{"formula": "zinc-blende strontium oxide", "expt.": "SrO (rock salt, Fm-3m): density 4.99 g/cm³ (300 K, X-ray density)", "xc": "DFT (r2SCAN)", "length of lattice vector a [Å]": 5.584, "volumetric mass density [g/cm^3]": 3.952, "average distance from each atom to its closest neighbor [Å]": 2.418}
{"formula": "CdSr3C4N8", "sg": "R-3m, #166", "xc": "PET-OMAD-S (machine-learned potential)", "volume per atom [A^3/atom]": 16}
{"formula": "Hg3MgSeTe3", "sg": "R3m, #160", "xc": "PET-OMat-S (machine-learned potential)", "heat of formation [eV atom⁻¹]": -0.3}
{"formula": "Ga3CuIn2O6", "sg": "C2/m, #12", "case": "(001) in-plane biaxial strain of -1.5%", "xc": "DFT-PBEsol", "lowest zone-center optical phonon frequency (negative if imaginary) [cm-1]": 41.64}